Computed values

Crystal  System  Functional  Remark  Result
HfO2/SiO2 on Si(001)  O atom (bonded to 2 Si at 1.64 to 1.66 Å with an angle of 140°; 5.8 Å from the defect's centre; 1.0 Å into the amorphous SiO2 from the Si/SiO2 interface at the channel's upper face) at interstitial H (charge +1; 0.9 Å into the Si from the Si/SiO2 interface at the channel's upper face) in a stack  HSE06 ΔSCF  atoms' shifts narrowly missed their lab check; one small model of the interface  shift in the oxygen 1s binding energy from its average in the interior of the amorphous SiO₂ on the channel's upper face in the structure without the defect -0.41 eV
a-InGaZnO (In:Ga:Zn = 1:3:2)  hydroxyl's O at interstitial H (charge +1)  HSE06 ΔSCF on r²SCAN geometries  a learned potential made the glass; without the cell's charged background, about 0.2 eV higher per unit of positive charge  average O 1s chemical shift from the mean oxygen binding energy in the defect-free film (21 sites) 1.52 eV; O 1s core-level shift (CLS) from the mean O 1s BE of the defect-free film, minimum across 21 sites 0.86 eV; XPS binding-energy shift of O 1s from the oxygen average in the defect-free film (highest value among 21 sites) 2.35 eV; ΔEB(O 1s) averaged over the 4 sites with a first coordination shell of 1 In and 1 Ga, measured from the mean O value in the film without defects 1.44 eV; O 1s ⟨ΔEb⟩ over the 3 sites with bonds to 1 In, 1 Ga and 1 Zn (zero at the mean O binding energy of the film without defects) 1.80 eV; ΔEB(O 1s) averaged over the 3 sites with a first coordination shell of 1 In and 2 Zn, measured from the mean O value in the film without defects 1.28 eV
OH-terminated amorphous SiO₂ (4.1 OH nm⁻²)  O atom (in C3H9O3Si; bonded to C and Si; one of 2 alike) of the adsorbed product of the step O-H* + SiPh(OMe)3 → O-Si(OMe)3* + C6H6, θ = 0.69 nm⁻²  HSE06 ΔSCF on r²SCAN+rVV10 geometries  not checked against measurements; one small patch, and a learned potential made the glass; the surface is metastable, as it has a lower form; the product may have lower forms  core-level O 1s binding-energy shift (relative to O bonded to C and Si in gaseous SiPh(OMe)3) 0.37 eV
a-InGaZnO (In:Ga:Zn = 3:1:2)  O atom (neighbours Zn at 1.94 Å (which has 4 O), In at 2.08 Å (5 O), In at 2.13 Å (5 O); 2.63 Å from the defect) at an O vacancy holding two H (charge 0; as two H on metals; the missing O was bonded to 4 In; nearest metals In at 1.9 Å, In at 2.2 Å, In at 2.4 Å, In at 2.4 Å and Ga at 3.4 Å)  HSE06 ΔSCF on r²SCAN geometries  not checked against measurements; a learned potential made the glass  oxygen 1s core-level binding energy minus its mean value in the film without defects -0.66 eV